First-principles data

## Nd2Al2B9 [I4/mmm]
DFT (r2SCAN) results
remark: 4f levels left out
calculated band gap: 0.00 eV

## tetragonal Mg$_{2}$GeO$_{4}$ [P4$_{1}$22]
hybrid DFT (HSE06) results
magnetic moment per atom: 0.00 μ_B/atom

## Mn(TeO4)(TeO3) [P-3]
r2SCAN+U+rVV10 results
volume per atom: 14.1 Å³ per atom

## rhombohedral Y$_{2}$ReIr$_{3}$ [R-3m], (21-31) face
DFT (r2SCAN) results
E$_{surf}$: 2.21 J/m²

## La4Ni3Ir [Pmm2]
DFT (r2SCAN) results
heat of formation: -0.41 eV/atom

## orthorhombic HoErWB$_{6}$ [Pbam]
r2SCAN+rVV10 results
bulk modulus K: 223 GPa

## monoclinic Ba$_{2}$Sr$_{2}$ZrW$_{3}$O$_{6}$N$_{6}$ [Cc], (010) face
r2SCAN+rVV10 results
semi-local DFT ionization potential (IP): 1.28 eV
electron affinity χ from a semilocal functional: 0.20 eV

## tetragonal SrGeN$_{2}$ [I-42d]
DFT (PBEsol) results
volume per atom: 14.2 Å³ per atom

## rhombohedral InGeTe$_{2}$ [R-3m], (10-14) face
r2SCAN+rVV10 results
work function Φ: 4.45 eV

## trigonal Ti$_{3}$WAl$_{2}$ [P-3m1]
DFT (r2SCAN) results
volume per atom: 15.9 Å³ per atom

## monoclinic C$_{3}$H$_{3}$O$_{3}$N$_{3}$ [C2/c]
DD-RSH-CAM results
calculated band gap: 9.25 eV

## orthorhombic Al$_{5}$Mo$_{7}$N$_{14}$ [C222$_{1}$]
DFT (r2SCAN) results
volume per atom: 9.6 Å³ per atom

## trigonal CaLa$_{3}$Al$_{6}$Th$_{2}$O$_{18}$ [P321], (01-11) face
r2SCAN+U results
E$_{surf}$: 1.34 J/m²

## orthorhombic Sc$_{3}$CrC$_{3}$ [Cmcm]
DFT (r2SCAN) results
bulk modulus K: 150 GPa

## tetragonal Cu$_{2}$CdGe$_{5}$S$_{12}$ [I-4]
hybrid DFT (HSE06) results
calculated minimum direct band gap: 2.57 eV
bandgap calculated with spin–orbit coupling (SOC): 2.56 eV

## PdAuRe2N4 [P-3m1]
DFT (r2SCAN) results
volume per atom: 11.4 Å³ per atom

## monoclinic Y$_{3}$RuSi$_{3}$ [C2/m]
DFT (r2SCAN) results
bulk modulus K: 103 GPa

## triclinic Zr$_{5}$Ti$_{4}$N$_{10}$ [P-1], helium interstitial defect
DFT (r2SCAN) results
remark: in a cell of 19 atoms
binding energy of an extra helium atom to the host lattice: -0.85 eV
partial atomic volume of a single added He atom: 1.9 Å³

## monoclinic Cu$_{16}$Ta$_{3}$Nb$_{12}$WO$_{48}$ [P2]
DFT (r2SCAN) results
magnetic moment per atom: 0.01 μ_B/atom

## hexagonal ZnWN$_{2}$ [P6$_{3}$/mmc]
hybrid DFT (HSE06) results
calculated minimum direct band gap: 2.23 eV
bandgap calculated with spin–orbit coupling (SOC): 1.20 eV

## tetragonal Ga$_{2}$SiSe [I-42d], (110) face
DFT (r2SCAN) results
E$_{surf}$: 0.72 J/m²

## orthorhombic MgZnAlO$_{2}$(BO$_{3}$) [Pbam]
DFT (r2SCAN) results
crystallographic density D$_{x}$: 4.23 g/cm3
energy relative to the most stable decomposition products: 42 meV atom⁻¹
cohesive energy: 5.71 eV/atom

## Lu4SbAs3 [Pm-3m]
r2SCAN+rVV10 results
magnetic moment per atom: 0.00 μ_B/atom

## orthorhombic NdPdGa [Pnma], hydrogen interstitial defect
DFT (r2SCAN) results
remark: 4f moments left out
binding energy of an extra hydrogen atom to the host lattice: 0.19 eV
partial atomic volume of a single added H atom: 3.0 Å³
change in the cell's net magnetic moment due to a single hydrogen interstitial: 0.00 μ_B